Q: What does DFT-PBEsol give for the ordered Mg0.4Cd0.6Se0.4Te0.6(100) surface (No. 44) (6.7 Å film) (remark: doubtful: the cells may differ in a second way, such as a distortion that only some of them made, so their differences needn't come from the stated change)?
A: The calculated minimum direct band gap is 1.526 eV.

Task: estimate the HSEsol result for the CaHgI2(11-20) surface (No. 166) (15.4 Å film).
Answer: calculated minimum direct band gap 3.950 eV

Task: estimate the HISS+SOC result for the ordered AlP0.4As0.6(100) surface (No. 5) (13.3 Å film).
Answer: calculated minimum direct band gap 1.254 eV

Task: estimate the hybrid DFT (HSE06) result for the calcium nitride(001) surface (No. 12) (15.1 Å film) (remark: doubtful: the gap is so narrow that the bands may be crossed or inverted).
Answer: calculated minimum direct band gap 0.360 eV
As measured, bulk Ca3N2 (α, anti-bixbyite, Ia-3) has a band gap of 1.55 eV.